Simulation summary

When Fe substituting for Ni in NiSi2 (space group Fm-3m) (1 in 16) is calculated with r²SCAN (remark: doubtful), the density of states within about 0.4 eV of the Fermi energy is 0.253 states/eV per atom.
We ran BLYP on scandium substituting for zirconium (ScZr) (site 1 of 2) in ZrSiC₂ (space group #156) (on 1 of 8 sublattice sites) (remark: doubtful: it includes the strain energy of another functional's geometry) and found that its substitution energy E_sub is 0.70 eV.
When Hf₂CN (110) (space group #123) (d_slab = 4.6 Å) is calculated with PBE (remark: doubtful: it includes the strain energy of another functional's geometry), the surface energy γ is 1.76 J m⁻².
We ran LDA on neutral interstitial fluorine (Fᵢ) in Ga₂AlP₃ (space group #156) (24-atom simulation cell, with respect to the elemental phases) (remark: doubtful: it includes the strain energy of another functional's geometry) and found that its formation energy is -2.27 eV.
When cadmium substituting for gallium (CdGa) in In₃GaSe₂S₂ (space group #6) (on 1 of 4 sublattice sites) is calculated with PBE, the lattice constant a is 5.113 angstrom, the b-axis lattice constant is 4.043 angstrom, the lattice parameter c is 10.61 angstrom, the mean distance between the dopant and its 4 nearest neighbours is 2.710 angstrom and the per-atom volume change ΔV/V0 is 1.802 %.
We ran r²SCAN on HfAl₄NbC₆ (space group #12) (remark: doubtful: it includes the strain energy of another functional's geometry) and found that its E_form is 0.02 eV per atom.
When strontium substituting for calcium (SrCa) in CaPd₅ (space group #191) (on 1 of 6 sublattice sites) is calculated with PBE, the density of states within about 0.4 eV of the Fermi energy is 0.818 states/eV per atom.
When a neutral O vacancy (site 2 of 3) in SnSi3O8 (space group Immm) (36-atom cell, from the pure elements) is calculated with TPSS (remark: doubtful: it includes the strain energy of another functional's geometry), the formation energy is 3.75 eV.